Calculated properties

Si substituting for the Ga of a Ga dangling bond with three N back-bonds near the interface of SiO2 on the polar faces of Al0.25Ga0.75N, 0.5 Å into the Al0.25Ga0.75N from interface 1, the metal face, (0001), of Al0.25Ga0.75N against SiO2; r2SCAN (remark: one site in one model; not checked against measurements); passivation reaction energy (negative if exothermic) exchanging atoms with Si and α-Ga (Fermi level at mid-gap of Al0.25Ga0.75N): 0.24 eV